Calculated properties

Calculations on the reaction Mo(N(CH3)2)4* + O* → Mo(CH3NCH2)(N(CH3)2)3* + OH* on Mo(321) with r2SCAN+rVV10//rev-vdW-DF2 (remark: this method puts whole depositions too far uphill) yield an energy of reaction with all species adsorbed separately of -0.05 eV. Calculations on the reaction [C2F3O2]* + Ru(tmm)(CO)3 → [C2F3O2]Ru(tmm)(CO)2* + CO (Ru(tmm)(CO)3 = tricarbonyl(trimethylenemethane)ruthenium) at a full inhibitor layer of CF3COOH (bound by CF3COOH + OH* → C2O2F3* + H2O; 3.4 per nm²) on amorphous SiO2 with 4.1 OH/nm² (1.45 nm² cell, gas at 10 Pa) with transition-state theory on ωB97M-V//r2SCAN+rVV10 (remark: not checked against measurements; one patch of a glass that a learned potential made; the slab has a lower form; with estimated vibrations) yield an E_a,des of the gaseous product at 250 °C (Arrhenius) of 0.32 eV and a log10 k_des (k_des in s⁻¹) for the gaseous product at 250 °C of 12.1. Calculations on bcc Sr (r2SCAN structure) with r2SCAN + SOC yield a v_F (Fermi-surface average) of 3.92 ×10⁵ m/s. With ωB97M-V//r2SCAN+rVV10, we obtain for the reaction N-H* + HfCl4 → N-HfCl3* + HCl at a full inhibitor layer of 1,2-ethanedithiol (bound by ethanedithiol + NH2* → C2H5S2* + NH3; 3.4 per nm²), less one molecule per cell, on amorphous Si3N4 film surface with NH2 and NH site densities of 4.3 and 4.3 nm⁻², respectively (1.16 nm² cell) (remark: not checked against measurements; a lower path may exist; an unconfirmed saddle; its edge-sharing tetrahedra may be unusually reactive; one patch of a glass that a learned potential made; the reference layer relaxed to a lower form; the slab has a lower form) a transition-state energy referenced to the reactants at infinite separation of 0.31 eV, a barrier height measured from the adsorbed state of 1.80 eV and an E_TS(inhibited) − E_TS(uninhibited), each at its best site of 1.64 eV. Calculations on Gd-doped 180° (010) domain wall (Gd on the Hf site) in the polar orthorhombic Pca2_1 phase of HfO2 (with the tetragonal pattern reversed and the polar layers in register, which is locally Pbca, charge -1, defect at (0, 0, 0) of the non-polar parent's cell, one defect per 53 Å² of wall) with r2SCAN on r2SCAN+rVV10 geometries (remark: not checked against measurements; uncorrected for its images' field, which can attract the wall) yield an E_b to the domain wall (positive if attractive) of 0.054 eV and a magnitude of the energy change of the defect from one domain to the other of 0.001 eV. With HSE06 on r2SCAN geometries, we obtain for an O atom (bonded to 2 In and 2 Zn; 2.70 Å from the defect) at an O vacancy (charge +2; the missing O was bonded to 4 In; nearest metals In at 2.1 Å, In at 2.4 Å, In at 2.5 Å, In at 2.6 Å and Zn at 3.7 Å) in amorphous In-Ga-Zn-O (In:Ga:Zn = 5:1:3) (remark: such values missed their lab check; a learned potential made the glass) a C_Q (e²qQ/h) of ¹⁷O of -3.40 MHz. Calculations on an H atom (neighbours Zn at 1.77 Å (which has 5 O), In at 2.19 Å (4 O); nearest O at 2.54 and 2.70 Å) at an O vacancy holding one H (charge 0; as H on metal; the missing O was bonded to 1 In, 2 Ga and 1 Zn; nearest metals In at 1.8 Å, Ga at 2.0 Å, Zn at 2.2 Å, Ga at 2.5 Å and Ga at 3.5 Å) in amorphous In-Ga-Zn-O (In:Ga:Zn = 3:2:1) with LAK on r2SCAN geometries (remark: a learned potential made the glass; it may ionize in a larger cell; this form is never the stable one in HSE06) yield a s-like net spin within the atom's PAW radius of 0.072 electrons. With r²SCAN, we obtain for an In atom (neighbours O at 2.12, 2.12, 2.16, 2.20 and 2.20 Å; nearest metal Zn at 2.98 Å; 5.64 Å from the defect) at an O vacancy holding one H (charge 0; as H on metal; the missing O was bonded to 2 Ga and 1 Zn; nearest metals Zn at 1.7 Å, Ga at 1.7 Å, Ga at 2.7 Å, Ga at 3.6 Å and In at 3.8 Å) in amorphous InGaZnO4 of low density (4.75 g/cm³) (remark: a learned potential made the glass; it may ionize in a larger cell; this form is never the stable one in HSE06) a s-like net spin within the atom's PAW radius of 0.014 electrons, a spin-up minus spin-down p occupancy of the atom's PAW sphere of 0.009 electrons and a d spin density integrated over the atom's PAW sphere of 0.006 electrons.